DFT results

| compound | system | functional | remark | segregation energy relative to the same defect in bulk TiSi<sub>2</sub> (negative = favourable) [eV] |
|---|---|---|---|---|
| diffusion of the Ti vacancy along the coincidence interface of C54 TiSi2(001) with two sheets of graphene | matched at 1:4 surface cells, rotated by 0.1°, graphene strained by -2.8% and -3.4%, with a the shortest axis and c the longest | RPBE+D4 | the same calculation in r2SCAN missed its lab check; an idealized interface; may depend on the cell's width; its electronic state is unsure; its dispersion energy is unsure | -2.87 |
| diffusion of the pair of substitutional As and a vacancy on Si sites along the coincidence interface of C54 TiSi2(001) with Si-terminated 3C-SiC(111) | 3:7 commensurate surface cells, twist angle 10.7°, in-plane strains of 1.6% and 1% in SiC, axes chosen so that a < b < c | RPBE | the same calculation in r2SCAN missed its lab check; an idealized interface | -1.93 |
| diffusion of the pair of substitutional As and a vacancy on Si sites along the coherent interface of C54 TiSi2(001) with O-terminated α-quartz SiO2(0001) | 1:1 commensurate surface cells, twist angle 0.1°, in-plane strains of -2.9% and -3.4% in SiO<sub>2</sub>, axes chosen so that a < b < c | r2SCAN | this method missed its lab check; an idealized interface | -2.40 |